First-principles data

At the HSE06+D3(BJ) level, C12H12N2Te2 [P-1, #2] (+2.4% [001] uniaxial strain) shows a theoretical band gap of 2.11 eV.
At the GGA-PBEsol level, a free-standing 2D crystal of lead iodide PbI2 (+0.5% in-plane biaxial strain) shows an ionization energy of 6.35 eV.
At the TM level, MgAu2Ga intermetallic [Fm-3m, #225] shows a density of states within about 0.2 eV of the Fermi level of 0.271 states/eV per atom.
At the PET-OMat-S (machine-learned potential) level, Bi3S2Se2 [C2/m, #12] shows a lowest optical phonon at the zone centre (negative if imaginary) of 37.19 cm⁻¹.
According to HSE06 hybrid DFT, Mn3FeHg2Al2 [Fmmm] (on the lattice of Mn3FeZn2Al2) has a theoretical band gap of 0.00 eV.
According to MACE-MPA-0 (machine-learned potential), Pt2Rh3Al5 [P4/mmm] has a formation energy of -1.02 eV/atom.
According to r2SCAN+D3(BJ), stibnite-type Bi2S3 (pressure: 4 GPa) has a longest distance from S to its first shell of neighbours of 2.931 Å and a change in volume of -8.059 %.
According to PBE0@PBE, AlBN2 [Pmma, #51] has a theoretical band gap of 4.28 eV.
At the r2SCAN meta-GGA level, AlB3Sb4 [R3m] shows a density of states within about 0.2 eV of the Fermi level of 0.086 states/eV per atom.
At the r2SCAN meta-GGA level, the barium hafnium nitride BaHfN2 [P4/nmm, #129] shows a volume of 17.8 Å³/atom.
At the r2SCAN meta-GGA level, VFeCoRh intermetallic [Pmmm, #47] (remark: doubtful) shows a bulk modulus of 190 GPa.
At the r2SCAN meta-GGA level, LaZn2GaAl [Imm2] (-0.5% biaxial strain in the (001) plane) shows a density of states within about 0.2 eV of the Fermi level of 0.273 states/eV per atom, an energy relative to the unstrained cell of 0.412 meV/atom and a mean in-plane stress, positive in tension of -0.565 GPa.
At the rVV10 level, C10H4Br2N4S4 [P21/c] shows a theoretical smallest direct gap of 1.162 eV.
At the optB88-vdW level, GeNi2S4 [Fd-3m, #227] shows a theoretical band gap of 0.00 eV.
At the HSE06 hybrid DFT level, BaFKTe [P4/nmm, #129] shows a volume of 31.1 Å³/atom.
According to r2SCAN0, BaLaNbO6Zn [P1, #1] has a theoretical smallest direct gap of 5.949 eV.